Task: estimate the r2SCAN+rVV10 result for a hexagonal wurtzite Al<sub>0.86</sub>B<sub>0.14</sub>N(0001) slab between the N-terminated (111) surfaces of two NbN electrodes shorted together (8 cation planes thick, ordered alloy with zigzag chains of the rarer cation, rock-salt NbN strained to fit the film, single domain, at the interface that the polarization points away from) (remark: not checked against measurements; an electrode reconstructed; an interface reacted).
Answer: Al(film)–Nb(electrode) contacts per unit interface area 14.3 per nm², min. contact length (film Al to electrode Nb) 2.92 Å and average Al(film)–Nb(electrode) contact distance 3.17 Å